compound  symmetry  system  functional  remark  Seebeck coefficient α for a doping density of 1e+18/cm³ at 300 K [uV/K]  Seebeck coefficient α for a doping density of 1e+19/cm³ at 300 K [uV/K]  Seebeck coefficient α for a doping density of 1e+20/cm³ at 300 K [uV/K]  Seebeck coefficient α for a doping density of 1e+21/cm³ at 300 K [uV/K]
KBe2(BO3)F2  R-3c  holes  HSE06 + spin-orbit coupling  -  716  518  321  131
LaY$_3$O$_6$  C2, no. 5  holes  r2SCAN + spin-orbit coupling  The holes are so heavy that they may hop rather than move in bands, which the calculation assumes  696  498  300  111
BiSe2  C2/m  electrons  HSE06 + spin-orbit coupling  -  -346  -183  -107  -32
ZrTi$_2$Ni$_4$As$_4$  Pm, no. 6  mobile electrons  r2SCAN + spin-orbit coupling  The undoped crystal's own electrons and holes change the coefficient by 10 μV/K or more up to 10²¹ per cm³ at 300 K, up to 10²¹ at 600 K and up to 10²¹ at 900 K, and the second set's often at heavier doping and lower temperature too. Those values hang on the overlap, and on giving electrons and holes the same relaxation time. r2SCAN can close a real gap. HSE06 gives these bands no gap  -2  -2  -7  -41
Ba2ScInS5  Cmc21  electrons  r2SCAN + spin-orbit coupling  -  -458  -264  -107  -21
Ag2S2O7  P-1  holes  r2SCAN + spin-orbit coupling  The holes are so heavy that they may hop rather than move in bands, which the calculation assumes  743  545  347  152
Sr$_2$GeSe$_2$S$_2$  Ama2, no. 40  holes  HSE06 + spin-orbit coupling  -  572  378  209  73
CuInTeS  R3m, no. 160  mobile electrons  r2SCAN + spin-orbit coupling  The undoped crystal's own electrons and holes change the coefficient by 10 μV/K or more up to 10²⁰ per cm³ at 300 K, up to 10²¹ at 600 K and up to 10²¹ at 900 K, and the second set's often at heavier doping and lower temperature too. Those values hang on the overlap, and on giving electrons and holes the same relaxation time. r2SCAN can close a real gap. HSE06 gives these bands no gap  -13  -13  -14  -35